First-principles data

Crystal  Symmetry  Case  Method  Result
Mn$_3$SrO$_6$  P$\bar{3}$1m  -  r2SCAN  mass density 4.55 g/cm^3; E$_{coh}$ 5.11 eV atom⁻¹
RhLiSe$_2$  P$\bar{3}$m1  plane: (0 0 1), along: 1 0 0  r2SCAN+rVV10  ideal shear stress τ$_{max}$ 3.5 GPa; shear strain at maximum shear stress 20 %
NiBeP  F-43m  -  r2SCAN  shear modulus of elasticity 21 GPa; Young's modulus E 61 GPa
Ti3Ta2Os5  P4/mmm  -  PBE  ΔE$_f$ -0.53 eV atom⁻¹